Computed values

1. LaCoAl4 in Pmma: r2SCAN + SOC (remark: The undoped crystal's own electrons and holes change the coefficient by 10 μV/K or more up to 10²⁰ per cm³ at 300 K, up to 10²¹ at 600 K and up to 10²¹ at 900 K, and the second set's often at heavier doping and lower temperature too. Those values, of which some even have their sign reversed, hang on the overlap, and on giving electrons and holes the same relaxation time. HSE06 gives these bands no gap) intrinsic Seebeck coefficient along the c axis at room temperature -9 μV/K, intrinsic Seebeck coefficient along the c axis at 600 K -6 μV/K, intrinsic Seebeck coefficient along the c axis at 900 K -1 μV/K
2. NbV3O10 in P-4m2: r2SCAN + SOC intrinsic Seebeck coefficient at 900 K -284 μV/K
3. ordered Sb2Se0.75S2.25 in P-1: r2SCAN + SOC (remark: The undoped crystal's own electrons and holes change the coefficient by 10 μV/K or more up to 10¹⁸ per cm³ at 900 K, and the second set's often at heavier doping and lower temperature too. Those values hang on the gap, and on giving electrons and holes the same relaxation time. r2SCAN usually makes a gap too narrow. In the DFT code and without spin-orbit coupling, HSE06 gives these bands a gap of 1.68 eV) intrinsic Seebeck coefficient at 600 K -645 μV/K, intrinsic Seebeck coefficient at 900 K -486 μV/K
4. Sr8CaP6 in R-3: r2SCAN + SOC (remark: The undoped crystal's own electrons and holes change the coefficient by 10 μV/K or more up to 10¹⁸ per cm³ at 900 K, and the second set's often at heavier doping and lower temperature too. Those values hang on the gap, and on giving electrons and holes the same relaxation time. r2SCAN usually makes a gap too narrow. HSE06 gives these bands a gap of 1.23 eV) intrinsic S_aa(600 K) -516 μV/K, intrinsic S_aa(900 K) -383 μV/K, intrinsic Seebeck coefficient along the c axis at 600 K 284 μV/K, intrinsic Seebeck coefficient along the c axis at 900 K 169 μV/K
5. CuAl2AsSe2 in I-4m2: HSE06 + SOC intrinsic S_aa(900 K) -582 μV/K, intrinsic Seebeck coefficient along the c axis at 900 K -330 μV/K
6. La2AuP2O in C2/m: r2SCAN + SOC (remark: The undoped crystal's own electrons and holes change the coefficient by 10 μV/K or more up to 10¹⁹ per cm³ at 300 K, up to 10²⁰ at 600 K and up to 10²⁰ at 900 K, and the second set's often at heavier doping and lower temperature too. Those values, of which some even have their sign reversed, hang on the gap, and on giving electrons and holes the same relaxation time. r2SCAN usually makes a gap too narrow. HSE06 gives these bands a gap of 0.18 eV) intrinsic S at room temperature along the principal axis with the smallest σ -182 μV/K, intrinsic S at T = 600 K along the principal axis with the smallest σ -203 μV/K, intrinsic S at T = 900 K along the principal axis with the smallest σ -216 μV/K
7. CaRh2O4 in Pnma: r2SCAN + SOC (remark: The undoped crystal's own electrons and holes change the coefficient by 10 μV/K or more up to 10¹⁹ per cm³ at 900 K, and the second set's often at heavier doping and lower temperature too. Those values, of which some even have their sign reversed, hang on the gap, and on giving electrons and holes the same relaxation time. r2SCAN usually makes a gap too narrow. HSE06 gives these bands a gap of 2.76 eV; The holes are so heavy that they may hop rather than move in bands, which the calculation assumes) intrinsic Seebeck coefficient at 900 K -612 μV/K
8. K2AgSb in Cmcm: r2SCAN + SOC (remark: The undoped crystal's own electrons and holes change the coefficient by 10 μV/K or more up to 10¹⁸ per cm³ at 900 K, and the second set's often at heavier doping and lower temperature too. Those values hang on the gap, and on giving electrons and holes the same relaxation time. r2SCAN usually makes a gap too narrow. HSE06 gives these bands a gap of 1.67 eV) intrinsic S_aa(900 K) -580 μV/K, intrinsic Seebeck coefficient along the b axis at 900 K -378 μV/K, intrinsic Seebeck coefficient along the c axis at 900 K -733 μV/K
9. Ba2HfSe4 in I4/mmm: HSE06 + SOC intrinsic S_aa(600 K) -767 μV/K, intrinsic S_aa(900 K) -530 μV/K, intrinsic Seebeck coefficient along the c axis at 600 K 1223 μV/K, intrinsic Seebeck coefficient along the c axis at 900 K 907 μV/K
10. Na2AgAs in Cmcm: r2SCAN + SOC (remark: The undoped crystal's own electrons and holes change the coefficient by 10 μV/K or more up to 10¹⁸ per cm³ at 900 K, and the second set's often at heavier doping and lower temperature too. Those values hang on the gap, and on giving electrons and holes the same relaxation time. r2SCAN usually makes a gap too narrow. HSE06 gives these bands a gap of 1.22 eV) intrinsic S_aa(600 K) -368 μV/K, intrinsic S_aa(900 K) -326 μV/K, intrinsic Seebeck coefficient along the b axis at 600 K -413 μV/K, intrinsic Seebeck coefficient along the b axis at 900 K -317 μV/K, intrinsic Seebeck coefficient along the c axis at 600 K -340 μV/K, intrinsic Seebeck coefficient along the c axis at 900 K -264 μV/K
11. Mg2TiTa2N6 in C2/m: r2SCAN + SOC (remark: The undoped crystal's own electrons and holes change the coefficient by 10 μV/K or more up to 10¹⁸ per cm³ at 900 K, and the second set's often at heavier doping and lower temperature too. Those values hang on the gap, and on giving electrons and holes the same relaxation time. r2SCAN usually makes a gap too narrow. HSE06 gives these bands a gap of 1.65 eV) intrinsic Seebeck coefficient at 600 K 18 μV/K, intrinsic Seebeck coefficient at 900 K -6 μV/K
12. LaCoC2 in Cc: r2SCAN + SOC (remark: The undoped crystal's own electrons and holes change the coefficient by 10 μV/K or more up to 10²⁰ per cm³ at 300 K, up to 10²¹ at 600 K and up to 10²¹ at 900 K, and the second set's often at heavier doping and lower temperature too. Those values, of which some even have their sign reversed, hang on the gap, and on giving electrons and holes the same relaxation time. r2SCAN usually makes a gap too narrow. HSE06 gives these bands a gap of 0.31 eV) intrinsic thermopower along the most conductive direction at room temperature -14 μV/K, intrinsic thermopower along the most conductive direction at 600 K -28 μV/K, intrinsic thermopower along the most conductive direction at 900 K -36 μV/K, intrinsic S at room temperature along the principal axis with the second-largest σ 71 μV/K, intrinsic S at T = 600 K along the principal axis with the second-largest σ 22 μV/K, intrinsic S at T = 900 K along the principal axis with the second-largest σ 0 μV/K
13. ordered CuAlTe1.5S0.5 in C2: r2SCAN + SOC intrinsic thermopower along the most conductive direction at 900 K -253 μV/K, intrinsic S at T = 900 K along the principal axis with the second-largest σ -447 μV/K, intrinsic S at T = 900 K along the principal axis with the smallest σ -442 μV/K
14. Cu3PSe2S2 in Pmn2_1: r2SCAN + SOC (remark: The undoped crystal's own electrons and holes change the coefficient by 10 μV/K or more up to 10¹⁹ per cm³ at 900 K, and the second set's often at heavier doping and lower temperature too. Those values hang on the gap, and on giving electrons and holes the same relaxation time. r2SCAN usually makes a gap too narrow. HSE06 gives these bands a gap of 1.56 eV) intrinsic S_aa(600 K) -87 μV/K, intrinsic S_aa(900 K) -67 μV/K, intrinsic Seebeck coefficient along the b axis at 600 K -394 μV/K, intrinsic Seebeck coefficient along the b axis at 900 K -106 μV/K, intrinsic Seebeck coefficient along the c axis at 600 K -311 μV/K, intrinsic Seebeck coefficient along the c axis at 900 K -146 μV/K
15. Cu2CdSnTeSe3 in Cm: r2SCAN + SOC (remark: The undoped crystal's own electrons and holes change the coefficient by 10 μV/K or more up to 10¹⁹ per cm³ at 300 K, up to 10²⁰ at 600 K and up to 10²⁰ at 900 K, and the second set's often at heavier doping and lower temperature too. Those values, of which some even have their sign reversed, hang on the gap, and on giving electrons and holes the same relaxation time. r2SCAN usually makes a gap too narrow. HSE06 gives these bands a gap of 0.53 eV) intrinsic S at room temperature along the principal axis with the smallest σ -102 μV/K, intrinsic S at T = 600 K along the principal axis with the smallest σ -108 μV/K, intrinsic S at T = 900 K along the principal axis with the smallest σ -95 μV/K
16. beta-gold monoselenide in C2/m: r2SCAN + SOC (remark: The undoped crystal's own electrons and holes change the coefficient by 10 μV/K or more up to 10²⁰ per cm³ at 300 K, up to 10²⁰ at 600 K and up to 10²⁰ at 900 K, and the second set's often at heavier doping and lower temperature too. Those values, of which some even have their sign reversed, hang on the overlap, and on giving electrons and holes the same relaxation time. r2SCAN can close a real gap. HSE06 gives these bands a gap of 0.15 eV) intrinsic Seebeck coefficient at room temperature -25 μV/K, intrinsic Seebeck coefficient at 600 K -32 μV/K, intrinsic Seebeck coefficient at 900 K -33 μV/K